Simulation summary

Q: What does r2SCAN give for Ba₂SnTe₃ (P-3m1)?
A: The Hill-averaged shear modulus GH is 18.99 GPa, the VRH Young's modulus is 48.11 GPa, the elastic constant C11 is 57.32 GPa, the elastic constant C12 is 17.11 GPa and the elastic constant C13 is 27.23 GPa.